Computed values

According to HSE06, Sr4Bi2O [I4/mmm] has a calculated Eg of 1.42 eV. At the r2SCAN+U level, Magnéli phase Ti6O11 [P-1] shows an electron effective mass at 3° from the b axis of 3.6 m₀ and a me* (11° from a*) of 5.7 m₀. According to r²SCAN, RuRh3 [Pm-3m] has an unscreened Drude plasma frequency ħω_p of 9.02 eV, a lowest plasmon excitation energy of 9.37 eV, a plasmonic quality factor −ε1/ε2 at 633 nm of 0.95, a solar-weighted absorptance of an optically thick sample of 17 %, a luminous transmittance of a 10 nm thick film of 8 % and a mean interband ε″ (800–2500 nm) of 75. At the r²SCAN level, Ti4SbN2S [P-6m2] shows an average Bader charge of Ti of 1.53 e, an average Bader charge of Sb of -0.96 e, an average Bader charge of N of -1.92 e and an average Bader charge of S of -1.32 e. According to r²SCAN, Li8Ta2O9 [P-1] has a C44 of 90.0 GPa, a C55 of 50.1 GPa, a C66 of 75.5 GPa, a C14 of 9.1 GPa, a C15 of 4.9 GPa and a C16 of 0.9 GPa. According to r2SCAN+rVV10 shifted to the HSE06 gap, (C6H10N2)Br2 [P-1] has an absorption threshold for vertical transitions at α = 1 μm⁻¹ of 4.90 eV, a calculated offset of the absorption onset above the band gap of 0.17 eV, an absorption threshold for vertical transitions at α = 10 μm⁻¹ of 4.95 eV, a coefficient of direct absorption for 589 nm light of 0.00 per μm and a theoretical maximum power conversion efficiency of a 0.5 μm thick solar cell from direct absorption of 0.0 %. According to r²SCAN, Pt8Ga2Si [C2/m] has a minimum Pt–Si interatomic distance of 2.41 Å and a minimum Pt–Ga interatomic distance of 2.52 Å. At the r²SCAN level, Hf4BSe5 [C2/m] shows a N(EF) of 0.25 per eV per atom.